DFT results

GaN (gallium nitride), Mn substituting for Ga, in its lowest form at each charge | DD-r2SCAN (remark: not checked against measurements) | lowest principal value of the elastic dipole (positive if it expands the crystal) (charge +1, Fermi level at the valence band top): -4.3 eV | middle principal value of the elastic dipole (positive if it expands the crystal) (charge +1, Fermi level at the valence band top): -0.5 eV | highest principal value of the elastic dipole (positive if it expands the crystal) (charge +1, Fermi level at the valence band top): 4.8 eV
Si–H bond cleavage in the silicon cluster model SiH(SiH$_{3}$)$_{2}$-H by H$_{2}$F$_{3}$⁻ in aqueous solution, 3 further explicit waters, etchant at 1 mol/L, associative path | PBE0-D3(BJ)/SMD//B3LYP-D4 (remark: this method missed its lab check) | Gibbs energy of the reactant complex relative to the separated reactants (25 °C): 29.2 kJ/mol | Gibbs energy of the first transition state relative to the separated reactants (Si-F forms and 2 H transfers, 25 °C): 70.9 kJ/mol | Gibbs energy of the intermediate relative to the separated reactants (adduct, 25 °C): 68.5 kJ/mol | Gibbs energy of the second transition state relative to the separated reactants (Si-H breaks and 2 H transfers, 25 °C): 74.0 kJ/mol | Gibbs energy of the product complex relative to the separated reactants (25 °C): -20.9 kJ/mol
hydroxylated ($\bar{1}$11) surface of monoclinic HfO$_{2}$ with 2.3 terminal and 2.3 bridging OH groups per nm², C atom (bonded to 4 F) of intact adsorbed CF4, coverage 0.76 per nm² | r2SCAN+rVV10 | shortest bond length C-F: 1.31 Å | longest bond length C-F: 1.35 Å | height above the adsorbate-free surface's top heavy atom: 1.6 Å
amorphous oxide of In and Zn in the atomic ratio 2:1, O atom (bonded to 2 In and 1 Zn; 3.14 Å from the defect) at an O vacancy (charge 0; the missing O was bonded to 3 In; nearest metals In at 1.6 Å, In at 2.0 Å, In at 2.3 Å, In at 3.6 Å and In at 3.6 Å) | DFT-r2SCAN (remark: not checked against measurements; a learned potential made the glass; it may ionize in a larger cell; with the core hole its sign may differ) | initial-state O 1s binding-energy shift (relative to its element's mean in the defect-free film): -0.44 eV | initial-state O 1s binding-energy shift (relative to the same atom without the defect): 0.01 eV